## BaCa2RhO5 [Immm]
r²SCAN results
atomic volume: 13.8 Å^3/atom

## Nd4ZnTe3 [Pm-3m]
r2SCAN+rVV10 results
mass per unit volume: 6.89 g/cm^3
energy above the convex hull of competing phases: 46 meV/atom
total DOS at the Fermi energy: 0.50 per eV per atom